Simulation summary

1. AgGa2SbTe2 in I-4m2, on the lattice of AgGa2AsTe2: DFT (LDA) lowest optical phonon at the zone centre (negative if imaginary) 17.74 cm⁻¹
2. BaSrH3I in C2/m: DFT (r2SCAN) lowest optical phonon at the zone centre (negative if imaginary) 54.57 cm⁻¹, mean electronic relative permittivity 4.192, long-wavelength refractive index (mean over directions) 2.047
3. Ag2ScInS4 in I-4, #82, shear strain of +3.6% between the [001] and [100] directions: DFT (r2SCAN) lowest optical phonon at the zone centre (negative if imaginary) 31.80 cm⁻¹, mean electronic relative permittivity 6.014, long-wavelength refractive index (mean over directions) 2.452
4. Sc4TiNbIn6 in I4/mmm: DFT (PBEsol) lowest optical phonon at the zone centre (negative if imaginary) 71.70 cm⁻¹
5. Hg2Zn3SSe4 in R3m, #160, +2.4% biaxial strain parallel to (11-20): DFT (r2SCAN) lowest optical phonon at the zone centre (negative if imaginary) 19.00 cm⁻¹
6. Co2SbAsS2 in P2_1, #4, under uniaxial strain of +3% in the [001] direction: hybrid DFT (HSE06) lowest optical phonon at the zone centre (negative if imaginary) 130.3 cm⁻¹
7. Sc2C (discandium carbide) in P-3m1, #164, +1% (0001) biaxial strain, out-of-plane dimension fixed: hybrid DFT (HSE06) lowest optical phonon at the zone centre (negative if imaginary) 200.9 cm⁻¹
8. In7N3As3Sb in Imm2, #44: DFT (r2SCAN) lowest optical phonon at the zone centre (negative if imaginary) 27.20 cm⁻¹